Calculated properties

compound, space group, system, experiment, method, result
BaLiSb, #194, -, -, "an independent-particle absorption spectrum (r²SCAN+rVV10, shifted to HSE06's gap)", ion-clamped dielectric constant within the independent-particle approximation (IPA) 8.49; long-wavelength birefringence in the independent-particle approximation 0.156; index of refraction n(λ → ∞) at the independent-particle level 2.91; difference in optical absorption threshold between polarizations 0.52 eV; calculated absorption onset relative to the band gap 0.23 eV
thallium hexafluoroarsenate, #148, "gap: HSE06, wavelength: 589, thickness: 500", -, r²SCAN with independent particles and HSE06's gap, ion-clamped dielectric constant within the independent-particle approximation (IPA) 2.48
RhSeBr, #186, -, -, "an independent-particle absorption spectrum (r²SCAN, shifted to HSE06's gap)", ion-clamped dielectric constant within the independent-particle approximation (IPA) 9.64; difference in optical absorption threshold between polarizations 0.02 eV; calculated absorption onset relative to the band gap 0.30 eV
Ge2ICl3, #6, -, -, r²SCAN+rVV10 with independent particles and HSE06's gap, ion-clamped dielectric constant within the independent-particle approximation (IPA) 4.99; Abbe coefficient 13.4; difference in optical absorption threshold between polarizations 0.49 eV; absorption coefficient at 589 nm 0.00 per μm
HgCd2Br6, P-31m, -, -, r²SCAN+rVV10 with independent particles and HSE06's gap, ion-clamped dielectric constant within the independent-particle approximation (IPA) 4.30; Abbe coefficient 18.1; difference in optical absorption threshold between polarizations 0.08 eV; maximum theoretical power conversion efficiency (PCE) of a solar absorber layer 500 nm thick 1.1 %; absorption coefficient at 589 nm 0.00 per μm
Sn2TeSe3, P-3m1, -, -, r²SCAN+rVV10 with independent particles and r²SCAN+rVV10's gap, ion-clamped dielectric constant within the independent-particle approximation (IPA) 12.24; difference in optical absorption threshold between polarizations 0.11 eV
Cs2VOF5, I4mm, "gap: HSE06, wavelength: 228, thickness: 500", -, r²SCAN with independent particles and HSE06's gap, ion-clamped dielectric constant within the independent-particle approximation (IPA) 2.53
1T-titanium disulfide, -, -, "electronic permittivity 13.7 (in the basal plane, infrared reflectivity), refractive index 3.79 (at 589 nm, only one index listed)", "an independent-particle absorption spectrum (r²SCAN+D4, shifted to HSE06's gap)", ion-clamped dielectric constant within the independent-particle approximation (IPA) 13.68; long-wavelength birefringence in the independent-particle approximation 0.940; index of refraction n(λ → ∞) at the independent-particle level 3.70; calculated absorption onset relative to the band gap 0.52 eV
VBO4, #141, -, -, "an independent-particle absorption spectrum (r²SCAN, shifted to HSE06's gap)", ion-clamped dielectric constant within the independent-particle approximation (IPA) 8.02; long-wavelength birefringence in the independent-particle approximation 0.083; index of refraction n(λ → ∞) at the independent-particle level 2.83; refractive-index anisotropy Δn at 589 nm (when below the direct energy gap) 0.010; sub-direct-gap refractive index n(589 nm) 3.16; difference in optical absorption threshold between polarizations 0.06 eV
alpha-niobium oxyphosphate, -, -, -, r²SCAN with independent particles and HSE06's gap, ion-clamped dielectric constant within the independent-particle approximation (IPA) 3.71; Abbe coefficient 31.9; difference in optical absorption threshold between polarizations 0.01 eV; absorption coefficient at 589 nm 0.00 per μm
RbKAsP2, Fmmm, -, -, r²SCAN+rVV10 with independent particles and HSE06's gap, ion-clamped dielectric constant within the independent-particle approximation (IPA) 6.63; difference in optical absorption threshold between polarizations 0.51 eV; absorption coefficient at 589 nm 11.43 per μm
β-indium(I) chloride, -, "gap: HSE06, wavelength: 589, thickness: 500", -, r²SCAN+rVV10 with independent particles and HSE06's gap, ion-clamped dielectric constant within the independent-particle approximation (IPA) 5.08
Sr3Al2O6, I4/mmm, -, -, r²SCAN with independent particles and HSE06's gap, ion-clamped dielectric constant within the independent-particle approximation (IPA) 3.24; Abbe coefficient 47.1; difference in optical absorption threshold between polarizations 0.68 eV; absorption coefficient at 589 nm 0.00 per μm
BeBa4O3Te2, #194, -, -, r²SCAN with independent particles and HSE06's gap, ion-clamped dielectric constant within the independent-particle approximation (IPA) 4.44; Abbe coefficient 10.9; difference in optical absorption threshold between polarizations 0.04 eV; maximum theoretical power conversion efficiency (PCE) of a solar absorber layer 500 nm thick 1.9 %; absorption coefficient at 589 nm 0.00 per μm
indium(III) chloride, #12, -, -, r²SCAN+rVV10 with independent particles and G0W0's gap, ion-clamped dielectric constant within the independent-particle approximation (IPA) 3.09
SnAs2Te3I2, #166, -, -, r²SCAN+rVV10 with independent particles and HSE06's gap, ion-clamped dielectric constant within the independent-particle approximation (IPA) 24.26; difference in optical absorption threshold between polarizations 0.12 eV; absorption coefficient at 589 nm 75.68 per μm